DFT results

[r2SCAN meta-GGA] Mn3Ga (space group Fm-3m): magnetic moment on the gallium atom = -0.09 μB
[r2SCAN meta-GGA] orthorhombic ScHfGe₄ (space group #38): worst-axis ρ0λ = 38.1 ×10⁻¹⁶ Ω m²
[r2SCAN meta-GGA] monoclinic La₆Pd₂N (space group #14): worst-axis ρ0λ = 39.1 ×10⁻¹⁶ Ω m²
[r2SCAN meta-GGA] tetragonal TiTa₃Nb₄ (space group #123): unscreened Drude plasma energy = 7.42 eV, lowest plasmon energy ħω_pl = 13.67 eV, Q_LSP (−ε′/ε″) at 633 nm = 0.32, percentage of solar radiation absorbed by an opaque slab = 32 %, daylight transmittance of a 10 nm film = 32 %, bandwidth of hyperbolic dispersion = 0.00 eV
[r2SCAN meta-GGA] orthorhombic Ti₃Mo₃B₄ (space group #38): absorptive part of the interband relative permittivity at 0.5 eV = 49, absorptive part of the interband relative permittivity at 0.75 eV = 26, absorptive part of the interband relative permittivity at 1 eV = 28, absorptive part of the interband relative permittivity at 1.25 eV = 32, absorptive part of the interband relative permittivity at 1.5 eV = 27, absorptive part of the interband relative permittivity at 2 eV = 28
[r2SCAN meta-GGA] rhombohedral La₂PtAl₆Ge₄ (space group #166): absorptive part of the interband relative permittivity at 0.5 eV = 10, absorptive part of the interband relative permittivity at 0.75 eV = 16, absorptive part of the interband relative permittivity at 1 eV = 18, absorptive part of the interband relative permittivity at 1.25 eV = 15, absorptive part of the interband relative permittivity at 1.5 eV = 15, absorptive part of the interband relative permittivity at 2 eV = 22
[r2SCAN meta-GGA] orthorhombic ScHfAg (space group #63): shear modulus = 35.4 GPa, E = 94.0 GPa, Poisson coefficient = 0.33, crystallographic density Dx = 8.87 g/cm3, bulk modulus of elasticity = 90.9 GPa, universal elastic anisotropy index = 0.64
[r2SCAN meta-GGA] Sr2PtSn6 (space group Amm2): reflectance at a wavelength of 450 nm = 49 %, reflectance at a wavelength of 550 nm = 53 %, reflectance at a wavelength of 633 nm = 59 %, reflectance at a wavelength of 650 nm = 59 %
[r²SCAN+rVV10] tetragonal K₄Re₂OCl₁₀ (space group #139): me* = 21.00 m_e
[r2SCAN meta-GGA] rhombohedral La₂Pd₂Cu₁₅ (space group #166): mean Bader basin volume V_Bader of La = 20.2 Å^3, mean Bader basin volume V_Bader of Pd = 16.4 Å^3, mean Bader basin volume V_Bader of Cu = 13.3 Å^3
[r2SCAN meta-GGA] LaCu2GaP (space group I4mm): nearest-neighbour Cu–P distance = 2.43 Å, nearest-neighbour Cu–Ga distance = 2.44 Å, nearest-neighbour La–P distance = 3.16 Å
[r²SCAN+U] BaFePoO6 (space group C2): hole effective mass at 10° from [101̄] = 3.3 m_e, hole effective mass at 7° from [101] = 6.3 m_e, hole effective mass along b = 8.4 m_e